Simulation summary

a Ga dangling bond (backed by three N) near the interface of SiO2 on the polar faces of Al0.25Ga0.75N, 0.6 Å into the Al0.25Ga0.75N from interface 1, the metal face, (0001), of Al0.25Ga0.75N against SiO2, total charge 0, reaction: among the atoms of Ga• + H2O, a step that breaks Ga-O and O-H and forms Al-O, Ga-H, Ga-O and Ga-O
functional: LC-ωPBE
remark: one path at one site in one model; an end point may not be fully relaxed; may include a change elsewhere in the stack; the reactants have a lower arrangement; not checked against measurements
initial-state energy relative to the isolated neutral dangling bond and gas-phase H2O: -1.48 eV